DFT results

When an isolated slab with 2 metal-atom layers built from bulk P42/nmc HfO2 in the (101) orientation (indexed on a 3.6 × 3.6 × 5.2 Å cell, with 4 × (O replaced by 2 F) on each face per 45 Å² cell) is calculated with PBEsol on r²SCAN+rVV10 geometries (remark: not checked against measurements; the film left that phase as it relaxed, and what it became depends on the search; the phase may yet survive in DFT), the excess energy per surface area (mean of both faces, relative to the crystal and free HF and H2O at 0 K) is -1.063 J/m², the energy relative to the bulk monoclinic (P21/c) phase and free HF and H2O at 0 K is -606.8 meV per cation, the energy change from the bare film (per O replaced by 2 F, taking up HF and giving off H2O, negative if favorable) is -1.563 eV and the magnitude of the difference between its faces' vacuum levels is 0.00 eV. When a free-standing (011) film of 8 cation layers cut from polar orthorhombic (Pca21) Hf0.5Zr0.5O2 (polar axis c, Hf and Zr in alternate planes, with 1 HF taken up on each face per 37 Å² cell) is calculated with one-shot HSE06 on r²SCAN+rVV10 orbitals and geometries (remark: not checked against measurements; includes the effect of the field from its faces' net charge; it may have no barrier to the lower form; only metastable), the excess energy per surface area (mean of both faces, relative to the crystal and free HF at 0 K) is 0.601 J/m² and the energy relative to the bulk monoclinic (P21/c) phase and free HF at 0 K is 241.9 meV per cation.